DFT results

## YMnFeGe2, (100) thin film, approx. thickness 8 Å, Cu instead of the outermost Mn
DFT-PBEsol results
net magnetic moment: 0.29 μB/atom

## V5Co8 (R-3m)
DFT (r2SCAN) results
remark: doubtful
net magnetic moment: 0.75 μB/atom

## GdVO4 (I4_1/a), (001) surface plane, film thickness 8.5 Å
hybrid DFT (HSE06) results
net magnetic moment: 1.17 μB/atom

## GdPdSb (P6_3mc), (10-10) surface plane, film thickness 3.9 Å
DFT-PBEsol results
net magnetic moment: 2.37 μB/atom

## TlCuBiCl6 (C2), (100) surface, 3.5 Å film
GAM results
net magnetic moment: 0.11 μB/atom

## MoPd5, (10-10) thin film, t_film ≈ 8 Å, surface ∥ parent {11-20}_hex, Ni replacing the outermost Pd
DFT-PBEsol results
remark: doubtful
net magnetic moment: 0.07 μB/atom

## TiCo2Al2, (100) thin film, approx. thickness 11 Å, Ge instead of the outermost Al
hybrid DFT (HSE06) results
net magnetic moment: 0.47 μB/atom

## RbNiBr3 (P6_3/mmc), (10-10) surface plane, film thickness 6.3 Å
HISS results
remark: not the ground state
net magnetic moment: 0.40 μB/atom

## ZnRhF6 (R-3), (10-10) surface, 5.8 Å film
hybrid DFT (HSE06) results
net magnetic moment: 0.12 μB/atom

## Fe5C2 (C2/c), (001) surface plane, film thickness 9.7 Å
DFT-PBEsol results
net magnetic moment: 1.23 μB/atom

## double perovskite MgNd2TiO6, (010) surface plane, film thickness 5.6 Å
DFT-PBEsol results
net magnetic moment: 0.60 μB/atom

## NaMn3O6 (C2/m), (100) surface plane, film thickness 9.4 Å
SCAN+rVV10 results
net magnetic moment: 0.90 μB/atom

## UFeAs2 (P4/nmm)
DFT-PBEsol results
remark: doubtful
net magnetic moment: 0.09 μB/atom

## RbTiSe2 (C2/c)
HSE03 results
net magnetic moment: 0.25 μB/atom

## Hf2MnCo3 (R-3m)
hybrid DFT (HSE06) results
net magnetic moment: 0.98 μB/atom

## Fe8Zn (I4/mmm), (100) surface plane, film thickness 8.4 Å
HISS results
net magnetic moment: 2.68 μB/atom

## VSn2S5Se (Cm), 2D sheet, number of layers: 2
MGGAC results
net magnetic moment: 0.11 μB/atom

## CrZn8 (I4/mmm)
DFT (r2SCAN) results
net magnetic moment: 0.39 μB/atom

## FeBi2HfO6 (P2_1/c), (010) surface plane, film thickness 9.0 Å
DFT (r2SCAN) results
net magnetic moment: 0.40 μB/atom

## Co4Ni (Immm)
DFT-PBEsol results
net magnetic moment: 1.42 μB/atom

## SrCrMn2F8 (Cmmm), (100) surface, 3.5 Å film
HSEsol results
remark: not the ground state
net magnetic moment: 1.17 μB/atom

## Mn3Co4Ga (I4/mmm), (100) surface plane, film thickness 9.9 Å
r2SCAN+rVV10 results
net magnetic moment: 1.87 μB/atom

## Mn2Au3Al (P4mm), (110) surface plane, film thickness 4.8 Å
DFT (r2SCAN) results
net magnetic moment: 1.46 μB/atom

## CrPO5 (P4/n), 2D sheet, number of layers: 2
r2SCAN+rVV10 results
net magnetic moment: 0.14 μB/atom